Calculated properties

rev-vdW-DF2 run on atomic H on the Si-terminated hexagonal MoSi2(10-11) surface, H coverage 9.8 atoms/nm² (7 per cell), most weakly bound adatom at its most stable site, the rest staying adsorbed finished: height of H relative to the top atomic plane of the clean surface = -0.07 Å, minimum H–Mo interatomic distance = 1.73 Å, minimum H–Si interatomic distance = 2.11 Å, distance of the hydrogen atom from the nearest neighboring hydrogen atom = 2.16 Å, d(H–H) to the nearest other atom of the adlayer = 2.16 Å, q_Bader(H) = -0.28 e